Calculated properties

Compound  Space group  experiment  Method  Result
trigonal Na2BaMn(PO4)2  P-3m1  -  r2SCAN+U  density 3.97 g cm⁻³
tetragonal BaIn4  I4/mmm  -  r2SCAN  density 6.53 g cm⁻³; ΔE vs. competing phases -61 meV atom⁻¹; cohesion energy 2.84 eV atom⁻¹; total density of states (TDOS) at E_F 0.19 per eV per atom
monoclinic Lu2SnTe4  C2/m  -  r2SCAN+rVV10  density 7.09 g cm⁻³; ΔE vs. competing phases 44 meV atom⁻¹; cohesion energy 4.38 eV atom⁻¹
Zr4Al3  P6/mmm  density 5.3 g/cm³ (given as specific gravity)  r2SCAN  density 5.36 g cm⁻³; ΔE vs. competing phases -41 meV atom⁻¹; cohesion energy 5.30 eV atom⁻¹; total density of states (TDOS) at E_F 0.47 per eV per atom
tetragonal NdCu2Si2  I4/mmm  -  r2SCAN  density 6.65 g cm⁻³; ΔE vs. competing phases -98 meV atom⁻¹; total density of states (TDOS) at E_F 0.24 per eV per atom
orthorhombic TaO2I  Cmcm  -  r2SCAN+rVV10  density 7.41 g cm⁻³; ΔE vs. competing phases -22 meV atom⁻¹; cohesion energy 6.25 eV atom⁻¹
trigonal Cs3NaCl2  P-3m1  -  r2SCAN+rVV10  density 2.63 g cm⁻³; ΔE vs. competing phases 77 meV atom⁻¹; cohesion energy 2.50 eV atom⁻¹; total density of states (TDOS) at E_F 0.31 per eV per atom
monoclinic MoMn3B4  Pm  -  r2SCAN  density 6.93 g cm⁻³; ΔE vs. competing phases 32 meV atom⁻¹; cohesion energy 5.46 eV atom⁻¹; total density of states (TDOS) at E_F 0.33 per eV per atom
hexagonal LiGaSn  P63mc  -  r2SCAN  density 5.18 g cm⁻³; ΔE vs. competing phases 28 meV atom⁻¹; cohesion energy 2.84 eV atom⁻¹; total density of states (TDOS) at E_F 0.093 per eV per atom
tetragonal CsTl2TaS4  P-42c  -  r2SCAN  density 5.57 g cm⁻³; ΔE vs. competing phases 33 meV atom⁻¹; cohesion energy 4.11 eV atom⁻¹
tetragonal LaNi2Si2  I4/mmm  -  PBE  density 6.31 g cm⁻³; ΔE vs. competing phases -50 meV atom⁻¹; cohesion energy 5.35 eV atom⁻¹; total density of states (TDOS) at E_F 0.77 per eV per atom
hexagonal BaAlSbO  P63mc  -  r2SCAN  density 4.83 g cm⁻³; ΔE vs. competing phases 165 meV atom⁻¹; cohesion energy 4.63 eV atom⁻¹
monoclinic ThTe2Se  P21/m  -  r2SCAN  density 6.93 g cm⁻³; ΔE vs. competing phases -5 meV atom⁻¹; cohesion energy 4.60 eV atom⁻¹
tetragonal LaRhAsO  P4/nmm  -  PBEsol  density 7.86 g cm⁻³; total density of states (TDOS) at E_F 0.51 per eV per atom
tetragonal KIr4Zn2P2  P4/mmm  -  r2SCAN  density 10.71 g cm⁻³; ΔE vs. competing phases 56 meV atom⁻¹; cohesion energy 4.80 eV atom⁻¹; total density of states (TDOS) at E_F 0.35 per eV per atom
hexagonal Ba3CrTe5  P63/mcm  -  r2SCAN+rVV10  density 6.08 g cm⁻³; ΔE vs. competing phases 37 meV atom⁻¹; cohesion energy 4.05 eV atom⁻¹; total density of states (TDOS) at E_F 0.21 per eV per atom